HSE06 predicts that LiBaBi in P63/mmc has a calculated Eg^dir of 1.167 eV.

PBEsol predicts that CdGa4Sb4S in R3m (+1.6% uniaxial strain along [11-20]) has a cell volume per atom of 28.1 Å^3/atom.

GFN1-xTB (tight binding) gives Ge3SiC2 in Cm (at 7.5 GPa) a D(E) averaged from about 0.2 eV below to about 0.2 eV above EF of 0.063 states/eV per atom.

rev-vdW-DF2 gives Pb5CdSe3S3 in P4/mmm a cell volume per atom of 27.0 Å^3/atom.

rSCAN gives SrNbSe3 in Pm-3m a D(E) averaged from about 0.2 eV below to about 0.2 eV above EF of 0.336 states/eV per atom.

LDA predicts that CsTlCu2Br4 in I222 (remark: doubtful) has an effective mass of electrons of 5.00 m₀.

PBEsol predicts that ScMnRh2 in P4/mmm (remark: without LO-TO splitting) has a highest optical phonon frequency at Γ of 266 cm-1.

PBEsol predicts that BaAu2Pb2 in P21/m has a cell volume per atom of 27.6 Å^3/atom.

r2SCAN predicts that Pb2FeSbO6 in Fm-3m (remark: not the ground state; doubtful) has a directionally averaged hole effective mass (harmonic mean) of 0.667 m₀.

r2SCAN predicts that Na3Li3Zn2NiO6 in P31m has a calculated VBM–CBM gap of 0.00 eV.

HISS predicts that Ti2CoPd2Si4 in P-3m1 (+1.6% axial strain along [11-20] at fixed cross-section) has a D(E) averaged from about 0.2 eV below to about 0.2 eV above EF of 0.418 states/eV per atom, a strain-induced change in total energy of 2.995 meV/atom and a uniaxial tensile stress (negative in compression) of 3.890 GPa.

HSE06 predicts that TiBi2ScO6 in R3 (remark: doubtful: a missing or small moment may come from starting with too little spin, or none) has a D(E) averaged from about 0.2 eV below to about 0.2 eV above EF of 0.157 states/eV per atom.